First-principles data

Q: What does WC give for the (100) surface of Ga5As2Sb3 (Imm2) (6.3 Å film) (remark: doubtful: it includes the strain energy of another functional's geometry)?
A: The surface energy is 0.64 J/m².

Task: estimate the RPBE result for a sheet of Hf4S4TeSe3 (remark: doubtful).
Answer: electron affinity 5.01 eV